Q: What does DFT-HSE06 give for regular Si–Si bond near the Si(001)/Si4O5N2 interface (0.1 Å into the amorphous Si4O5N2 from interface 2, total charge 0, reaction: Si-Si + HF → Si-F + H-Si) (remark: one path at one site in one model; the reactants have a lower arrangement; not checked against measurements)?
A: The initial-state energy, EIS, with the lone neutral site and HF in the gas phase as the energy zero is 0.33 eV.

Q: What does RPBE give for regular In–O bond near the interface between amorphous InGaZnO4 and amorphous SiO2 on top of it (1.8 Å into the amorphous InGaZnO4 from interface 1, total charge 0, reaction: among the atoms of In-O + HF, a step that breaks In-O, In-O, Zn-O, Zn-F, Zn-O and O-H and forms In-O, In-F, Zn-O, Zn-O and O-H) (remark: one path at one site in one model; may include a change elsewhere in the stack; not checked against measurements)?
A: The initial-state energy, EIS, with the lone neutral site and HF in the gas phase as the energy zero is 0.65 eV and the energy of the reaction-path end point relative to the neutral site and HF at infinite separation is 0.44 eV.

Q: What does RPBE give for a regular Al-O bond near the interface of amorphous ZrO2 on amorphous Al2O3 (1.0 Å into the amorphous Al2O3 from interface 1, total charge 0, reaction: among the atoms of Al-O + HF, a step that breaks Zr-F, Zr-F, O-Al, O-H and Al-O and forms O-H, Al-F and Al-F) (remark: one path at one site in one model; an end point may not be fully relaxed; not checked against measurements)?
A: The initial-state energy, EIS, with the lone neutral site and HF in the gas phase as the energy zero is 0.62 eV and the energy of the reaction-path end point relative to the neutral site and HF at infinite separation is 0.56 eV.

Q: What does RPBE give for regular In–O bond near the interface between amorphous InGaZnO4 and amorphous Al2O3 on top of it (3.3 Å into the amorphous InGaZnO4 from interface 2, total charge 0, reaction: In-O + HF → In-F + H-O) (remark: one path at one site in one model; the start was held apart, and is no minimum; the start is hardly a minimum; the path dips below its start; not checked against measurements)?
A: The initial-state energy, EIS, with the lone neutral site and HF in the gas phase as the energy zero is 0.64 eV.